Simulation summary

[PBEsol on r2SCAN geometries] an extra P atom in amorphous W36Si14N50, relaxed from the largest voids, mean over sites (remark: the same calculation in r2SCAN missed its lab check; a learned potential made the glass; some hops end in hardly any well; some hops don't start from their lowest state; the glass settled further at some sites; single hops understate the barrier to diffusion): barrier of the easiest single hop = 1.36 eV, solution energy at the easiest hop's saddle (against bulk P) = 1.28 eV